Computed values

Pd$_{7}$Sn$_{3}$ (No. 12), (001) biaxial strain, ε = +2% / PBEsol / volume: 16.4 Å³ per atom
tin oxalate (No. 15), (001) biaxial strain, ε = -0.5% / HSE06 / calculated band gap: 3.72 eV
Al$_{4}$SSe$_{5}$ (No. 12) / HSE06 / calculated band gap: 0.95 eV
MoPt5 (P4/mmm) / PET-OMat-S (machine-learned potential) / lowest optical phonon frequency at Γ (imaginary shown as negative): 49.59 1/cm
RuGa$_{2}$ (No. 123) / r2SCAN+SOC / volume: 16.7 Å³ per atom
Sr$_{2}$NiPt$_{3}$Si$_{4}$ (No. 115) / PET-OMat-S (machine-learned potential) / C$_{44}$: 49.05 GPa / ν (Hill average): 0.356 / longitudinal sound speed in the polycrystalline material: 4.306 km/s / polycrystalline shear wave velocity: 2.034 km/s / elastic Debye temperature θ$_{D}$: 259.0 K
W$_{5}$Se$_{8}$ (No. 12) / PET-MAD-S 1.6 (machine-learned potential) / volume: 19.8 Å³ per atom
6R-TaS2 (R3m), -4.5% biaxial strain in the (0001) plane, other dimensions held / r2SCAN-L / DOS within ~0.2 eV of E$_{F}$: 0.536 states/eV per atom
IrIn$_{2}$ (No. 225) / BEEF-vdW / volume: 22.4 Å³ per atom
CaLaFe$_{4}$Ge$_{4}$ (No. 123) / r²SCAN / net magnetization: 1.08 μ_B/atom
calcite-type nickelous carbonate, uniaxially strained by -1% along [1$\bar{1}$00] / PBEsol (remark: not the ground state; doubtful) / electron band mass: 2.52 m0
PbHfO3 (R3c) / HSE06+BSE / reflectance at 589 nm: 18.71 % / optical constant n at 589 nm: 2.524